Within ωB97X-D3(BJ), gaseous VOBr2⁻ (triplet, anion of: dibromooxovanadium) is found to have a zero-point energy EZP of 0.123 eV.